DFT results

When a vacuum-separated ZrO₂ (011) slab containing 6 cation planes and constructed from the non-centrosymmetric orthorhombic structure (space group Pca2_1) (1 O²⁻ relocated to the positive face from the negative face for every 76 Å², 1 by 2 surface cell, polar direction parallel to c) is calculated with r2SCAN+rVV10 (remark: not checked against measurements), the mean cation q_Bader (cation layer 1 from the +P face) is 2.60 e, the mean cation q_Bader (cation layer 2 from the +P face) is 2.66 e, the mean cation q_Bader (cation layer 3 from the +P face) is 2.68 e, the mean cation q_Bader (cation layer 4 from the +P face) is 2.67 e, the mean cation q_Bader (cation layer 5 from the +P face) is 2.67 e and the mean cation q_Bader (cation layer 6 from the +P face) is 2.60 e.
When a free-standing (110) film of 7 cation layers cut from monoclinic (P21/c) Hf0.5Zr0.5O2 (Hf and Zr in alternate planes, bare) is calculated with r2SCAN+rVV10 (remark: not checked against measurements), the mean cation q_Bader (cation layer 1 from the higher-E_vac face) is 2.57 e, the mean cation q_Bader (cation layer 2 from the higher-E_vac face) is 2.65 e, the mean cation q_Bader (cation layer 3 from the higher-E_vac face) is 2.66 e, the mean cation q_Bader (cation layer 4 from the higher-E_vac face) is 2.66 e, the mean cation q_Bader (cation layer 5 from the higher-E_vac face) is 2.66 e and the mean cation q_Bader (cation layer 6 from the higher-E_vac face) is 2.64 e.
We ran r2SCAN+rVV10 on a vacuum-separated HfO₂ (101) slab containing 12 cation planes and constructed from the non-centrosymmetric orthorhombic structure (space group Pca2_1) (P along [001], double-sided H₂O adsorption (3 per face) with 1 H⁺ removed at P+ and re-adsorbed at P−, all per 36 Å² cell) (remark: not checked against measurements) and found that its mean cation q_Bader (cation layer 1 from the +P face) is 2.66 e, its mean cation q_Bader (cation layer 2 from the +P face) is 2.68 e, its mean cation q_Bader (cation layer 3 from the +P face) is 2.66 e, its mean cation q_Bader (cation layer 4 from the +P face) is 2.66 e, its mean cation q_Bader (cation layer 5 from the +P face) is 2.66 e and its mean cation q_Bader (cation layer 6 from the +P face) is 2.66 e.